Simulation summary

Crystal & Case & Theory & Remark & Mean Bader charge before the modification (lifted surface N bonded to 1 H of the added atoms) [e] & Mean Bader charge after the modification (lifted surface N bonded to 1 H of the added atoms) [e] \\
\hline
a rearranged form of α-cristobalite SiO2(101) with NH2, after adsorbing 4.9 HF per nm² & 1.63 nm² cell & r2SCAN+rVV10 & the surface is metastable, as it has a lower form & -1.60 & -1.11 \\